Simulation summary

TaCo4Ir (space group F-43m, No. 216)
functional: r2SCAN
site moments (Ta): -0.28 μB
site moments (Co): 1.94 μB
site moments (Ir): 0.53 μB

Li2CaNiF6 (space group R3, No. 146)
functional: r²SCAN+U
site moments (Ni): 1.76 μB

Cs4Ce3USe8 (space group R-3m, No. 166)
functional: r²SCAN+rVV10
site moments (Ce): 1.03 μB
site moments (U): 2.70 μB

Y4SiSb2 (space group I-42d, No. 122)
functional: r²SCAN+rVV10
site moments (Y): 0.19 μB
site moments (Si): -0.05 μB

Cs2PaI4Cl2 (space group C2/m, No. 12)
functional: r²SCAN+rVV10
site moments (Pa): 0.93 μB

FrK2CrO4 (space group I-42m, No. 121)
functional: r²SCAN+U
site moments (Cr): 0.78 μB

niobium(IV) selenide (NbSe2) (space group P-6m2, No. 187)
functional: r²SCAN+rVV10
site moments (Nb): 0.55 μB

Cs2KNpCl6 (space group R-3m, No. 166)
functional: r²SCAN+U
site moments (Np): 3.69 μB

Mn3FeTe6 (space group R3)
functional: r2SCAN
site moments (Fe): -3.49 μB

Rb3Tl3CrBr8 (space group C2/m, No. 12)
functional: r²SCAN+U+rVV10
site moments (Cr): 3.62 μB

U2O2Cl4F (space group Cmmm, No. 65)
functional: r²SCAN+U
site moments (Cl): 0.00 μB

Mn3Fe3Ge2 (space group P-6m2, No. 187)
functional: r2SCAN
site moments (Fe): 2.73 μB

Na4Np3VS8 (space group R-3m)
functional: r2SCAN
site moments (Np): 3.39 μB
site moments (V): -2.45 μB

NiCoCr4S8 (space group F-43m, No. 216)
functional: r2SCAN
site moments (Ni): -1.33 μB
site moments (Co): -2.28 μB
site moments (Cr): 2.67 μB

KCo2CrCl8 (space group R-3, No. 148)
functional: r²SCAN+U+rVV10
site moments (Co): 2.55 μB
site moments (Cr): -2.71 μB

Ag3AmS3 (space group R-3)
functional: r2SCAN
site moments (Am): 6.00 μB
site moments (S): -0.09 μB

YZrAs (space group I4/mmm, No. 139)
functional: r2SCAN
site moments (Y): 0.12 μB
site moments (Zr): 0.03 μB

Y5Ru2In (space group I4/mcm, No. 140)
functional: r2SCAN
site moments (Ru): -0.04 μB

Ni14GaP (space group P4/mmm)
functional: r2SCAN
site moments (Ga): -0.03 μB

YScNi (space group C2/m, No. 12)
functional: r2SCAN
site moments (Y): 0.06 μB
site moments (Sc): 0.05 μB

Tl2UPu2Se6 (space group C2/m, No. 12)
functional: r²SCAN+rVV10
site moments (U): 2.03 μB
site moments (Pu): 4.81 μB

Rb2CePuS4 (space group P2/m, No. 10)
functional: r²SCAN+rVV10
site moments (Ce): -0.98 μB
site moments (Pu): 4.75 μB

Ca2US4 (space group Pbam)
functional: r2SCAN
site moments (U): 1.90 μB

Ni2Pd2Pt (space group Immm, No. 71)
functional: r2SCAN
site moments (Ni): 0.98 μB
site moments (Pd): 0.30 μB
site moments (Pt): 0.44 μB

Ba2Mg3In2 (space group C2/m)
functional: r2SCAN
site moments (Ba): 0.03 μB

C26H34N8NiO6S2 (space group P-1)
functional: r²SCAN+rVV10
site moments (Ni): 1.63 μB

CsAg2IrCl8 (space group P-1, No. 2)
functional: r²SCAN+rVV10
site moments (Ag): 0.26 μB
site moments (Ir): 0.39 μB

Rb2Cu(H2P2O7)2·2H2O (space group P-1, No. 2)
functional: r2SCAN
site moments (Cu): 0.76 μB

V4Cr3Al (space group P4/mmm, No. 123)
functional: r2SCAN
site moments (V): -0.90 μB

SrCa2Ni9 (space group R-3m, No. 166)
functional: r2SCAN
site moments (Sr): -0.04 μB
site moments (Ca): -0.06 μB

Hf3Co2Rh (space group P4/mmm, No. 123)
functional: r2SCAN
site moments (Co): 1.52 μB
site moments (Rh): 0.17 μB

TlAl2Br8 (space group C2/m, No. 12)
functional: r²SCAN+rVV10
site moments (Tl): 0.16 μB